DFT results

monoclinic NiFe2(PO4)2 [#4] by r²SCAN+U -> elastic constant (C44) 61.5 GPa, elastic constant (C55) 50.3 GPa, elastic constant (C66) 42.5 GPa, elastic constant (C15) -25.3 GPa, elastic constant (C25) -15.5 GPa, elastic constant (C35) -16.6 GPa
rhombohedral K2CeW3O12 [#166] by DFT-r2SCAN -> mean Bader charge (K) 0.91 e, mean Bader charge (Ce) 2.45 e, mean Bader charge (W) 3.19 e, mean Bader charge (O) -1.16 e
tetragonal LaAuSi [#119] by DFT-r2SCAN -> states at Fermi level with spin-orbit coupling 0.58 per eV per atom
tetragonal Zr2CoRu [#123] by r²SCAN with spin–orbit coupling -> spin magnetisation 0.19 T
hexagonal Y3RuIn3Ge2 [#189] by DFT-r2SCAN -> shear modulus 55.4 GPa, Young's modulus 137 GPa, Poisson ratio 0.24, density 7.15 g/cm³, hydrostatic bulk modulus 88.2 GPa, universal anisotropy index 0.21
tetragonal TaPd6Cu [#123] by DFT-r2SCAN -> energy of formation -0.33 eV/atom
orthorhombic CoPt2S4 [#74] by DFT-r2SCAN -> states at the Fermi level 0.43 per eV per atom
hexagonal RbPdH3 [#194] by DFT-r2SCAN -> mean Bader basin volume (Rb) 30.6 Å³, mean Bader basin volume (Pd) 21.1 Å³, mean Bader basin volume (H) 9.8 Å³
orthorhombic sodium yttrium borohydride [#20] by DFT-r2SCAN -> mean electron mass 1.70 m_e
Ba3SrZn2W2O12 [R3m] by DFT-r2SCAN -> mean electron mass 1.70 m_e
SrLa2In9 [P4/mmm] by DFT-r2SCAN -> unscreened plasma energy of free electrons 5.43 eV, least unscreened plasma energy over polarisations 5.35 eV, lowest plasmon 11.63 eV, plasmonic quality −ε1/ε2 at 633 nm 1.1, sunlight absorbed by an opaque piece 25 %, daylight through a 10 nm film 23 %
tetragonal CeHgV2O8 [#119] by DFT-r2SCAN -> energy of formation -2.47 eV/atom